{"compound": "bare Si(100), with buckled dimers (p(2×2))", "system": "C atom (in C5H5Mg; bonded to H, 2 C and Mg; one of 5 alike) of the adsorbed product of the step MgCp2 → Mg(C5H5)* + C5H5*, coverage 0.85 per nm²", "method": "HSE06 ΔSCF on r2SCAN+rVV10 geometries", "remark": "its lab check passed, but had no case like this; the product may have lower forms", "C 1s BE (vs. E_vac of the adsorbate-free surface, one-point calibration to experiment) [eV]": 289.13}
{"compound": "reaction Ru(dmpd)2* → Ru(CH3C(CH2)CC(CH2)CH3)(dmpd)* + H* on Ru(10-11)", "system": "dmpd: 2,4-dimethylpentadienyl", "method": "optB88-vdW//rev-vdW-DF2", "remark": "the same calculation in rev-vdW-DF2 missed its lab check; the barrier may be far too high, as the path may not begin at the reactant's lowest pose", "energy barrier for the surface reaction from the adsorbed initial state [eV]": 0.87, "transition-state energy relative to the gas-phase reactant [eV]": -0.94}
{"compound": "InGaZnO4 (amorphous, quench rate = 270 K/ps)", "system": "In atom (neighbours O at 2.03, 2.06, 2.11 and 2.13 Å; nearest metal Zn at 3.09 Å; 7.7 Å from the defect) at an O vacancy holding one H (charge 0; as H on metal; the missing O was bonded to 1 In and 2 Ga; nearest metals Ga at 1.7 Å, Ga at 1.7 Å, Zn at 2.9 Å, In at 3.4 Å and Zn at 3.5 Å)", "method": "HSE06 on r2SCAN geometries", "remark": "not checked against measurements; a learned potential made the glass; this method's Ga and In couplings were 30 to 70% too small in two measured radicals; the isotropic part lacks core polarization; this form is never the stable one in HSE06", "isotropic hyperfine constant A_iso of ¹¹⁵In [MHz]": 83.0, "smallest-magnitude principal value of the ¹¹⁵In hyperfine tensor [MHz]": 80.0, "¹¹⁵In A-tensor principal value (middle by absolute value) [MHz]": 80.0, "¹¹⁵In HFCC (largest-magnitude principal component) [MHz]": 89.0}
{"compound": "AlN (aluminum nitride)", "system": "Zr_Al-Vac_Al, charge 0, spin 1, about Cs symmetry, nucleus: Zr with 5 N at 1.95 to 2.57 Å, part of the defect, 4.27 Å from the atom with the most spin", "method": "PBEsol on HSE06 geometries", "N↑ − N↓ in the atom's Voronoi cell [electrons]": 0.011}
{"compound": "α-cristobalite SiO2(101) with 4.9 Q³ silanols/nm²", "system": "C atom (in C7H9Mn; bonded to H, 2 C and Mn; one of 4 alike) of the adsorbed product of the step O-H* + Mn(EtCp)2 → O-Mn(EtCp)* + EtCpH, θ = 0.61 nm⁻²", "method": "PBEsol ΔSCF on r2SCAN+rVV10 geometries", "remark": "its lab check passed, but had no case like this; the product may have lower forms", "C 1s BE (vs. E_vac of the adsorbate-free surface, one-point calibration to experiment) [eV]": 289.53}
{"compound": "hydroxylated hexagonal La2O3(0001) (10.0 OH/nm²)", "system": "Ta atom (in C8H20N2OTa; bonded to 2 N and O, and to 2 O of the surface) of the adsorbed product of the step O-Ta(NtBu)(NEt2)2* + H2O → O-Ta(NtBu)(NEt2)(OH)* + HNEt2 (earlier: Ta(NtBu)(NEt2)3 binds at O-H and loses NEt2 as HNEt2), θ = 0.83 nm⁻²", "method": "r2SCAN ΔSCF on r2SCAN+rVV10 geometries", "remark": "not checked against measurements; one of several forms of this termination; the surface is metastable, as it has a lower form; the product may have lower forms; less sure for a transition metal in a compound", "initial-state part of the Ta 4f7/2 shift (relative to Ta bonded to 4 N in gaseous Ta(NtBu)(NEt2)3) [eV]": -0.11}
{"compound": "amorphous form of Ga2O3", "system": "Ga atom (bonded to 5 O; 2.87 Å from the defect) at an O vacancy holding one H (charge +1; as H on metal; the missing O was bonded to 3 Ga; nearest metals Ga at 1.7 Å, Ga at 1.9 Å, Ga at 2.8 Å, Ga at 2.9 Å and Ga at 3.2 Å)", "method": "LAK on r2SCAN geometries", "remark": "such values missed their lab check; a learned potential made the glass", "⁷¹Ga C_Q [MHz]": -16.8}
{"compound": "the product complex of the gas-phase protolysis Ta(CH3O)5 + HCOOH → Ta(CH3O)4(HCOO) + CH3OH", "system": "singlet", "method": "ωB97X-D3(BJ)", "d(H–O) for the bond formed by the reaction [Å]": 1.01, "Mayer bond order of the new H–O bond made by the reaction": 0.80}
{"compound": "conversion of surface-bound cyclo[C(CHCH2)CHCHCHCH] to cyclo[C(CHCH)CHCHCHCH] by O adatoms, with OH* as co-product, on Rh(100)", "method": "harmonic transition-state theory on rev-vdW-DF2", "remark": "this method missed its lab check on barriers", "log10 of the forward rate coefficient in s⁻¹ per surface site at 200 °C, for unit coverages of the reactants": 1.5, "log10 of the forward rate coefficient in s⁻¹ per surface site at 300 °C, for unit coverages of the reactants": 3.4, "log10 of the forward rate coefficient in s⁻¹ per surface site at 400 °C, for unit coverages of the reactants": 4.8, "log10(k_rev/s⁻¹) at 300 °C, per site at unit coverages": 3.6}
{"compound": "gas-phase silyl-transfer TS leading from the reactants YCl3 and Si2Cl6 to the products Y(SiCl3)Cl2 and SiCl4", "system": "along the singlet reaction coordinate", "method": "ωB97X-D3(BJ)", "imaginary frequency magnitude [cm⁻¹]": 101, "length of the shorter additional bond between the reactants (Y-Cl) [Å]": 2.64, "Mayer bond order of the shorter additional Y-Cl bond between the two reactants": 0.49, "r(Y-Cl) for the longer additional inter-reactant bond [Å]": 2.74, "Y-Cl Mayer bond index for the longer of the additional bonds between the reactant fragments": 0.34, "Hirshfeld group charge Q of the atoms originating from the first reactant [e]": -0.12}
{"compound": "amorphous indium gallium zinc oxide with an atomic ratio of In:Ga:Zn = 3:1:2", "system": "Ga atom (bonded to 4 O; 2.25 Å from the defect) at interstitial H (charge -1; as a hydroxyl; nearest metals Ga at 2.3 Å, In at 2.6 Å, In at 2.8 Å, In at 2.8 Å and Ga at 3.0 Å)", "method": "r2SCAN meta-GGA", "remark": "not checked against measurements; a learned potential made the glass; it may ionize in a larger cell; metals trap two of the electrons, and in HSE06 such forms are almost never as stable as charge +1; without the cell's charged background, about 0.2 eV higher per unit of positive charge; with the core hole its sign may differ", "initial-state Ga 1s core-level binding energy shift relative to the Ga average in the defect-free film [eV]": -0.02, "Ga 1s binding energy shift in the initial-state approximation, relative to the same atom without the defect [eV]": -0.03}
{"compound": "*HCHO → *CH2 + *O on C6H6*-precovered Mo(110), 1.7 C6H6* nm⁻²", "system": "1.75 nm² surface supercell", "method": "harmonic transition-state theory on RPBE//rev-vdW-DF2", "remark": "any barrier to entering the layer is left out", "log10 of the reactive sticking coefficient at 300 °C, neglecting site blocking by the layer": 0.0}